Formula, Space group, Method, Result
Ca3Mn3N5 (calcium manganese nitride), P-1, r2SCAN meta-GGA, mean atoms-in-molecules (AIM) basin volume for Ca 12.7 Å^3; mean atoms-in-molecules (AIM) basin volume for Mn 10.1 Å^3; mean atoms-in-molecules (AIM) basin volume for N 15.7 Å^3
intermetallic MgMnZn4, F-43m, r2SCAN meta-GGA, mean atoms-in-molecules (AIM) basin volume for Mg 6.1 Å^3; mean atoms-in-molecules (AIM) basin volume for Mn 16.5 Å^3; mean atoms-in-molecules (AIM) basin volume for Zn 17.1 Å^3
BaCa2Pd, Cmcm, r2SCAN meta-GGA, mean atoms-in-molecules (AIM) basin volume for Ba 38.1 Å^3; mean atoms-in-molecules (AIM) basin volume for Ca 27.8 Å^3; mean atoms-in-molecules (AIM) basin volume for Pd 51.3 Å^3
CsNaSnF6 (cesium sodium tin fluoride), Pbcn, r2SCAN meta-GGA, mean atoms-in-molecules (AIM) basin volume for Cs 35.0 Å^3; mean atoms-in-molecules (AIM) basin volume for Na 8.2 Å^3; mean atoms-in-molecules (AIM) basin volume for Sn 9.3 Å^3; mean atoms-in-molecules (AIM) basin volume for F 16.8 Å^3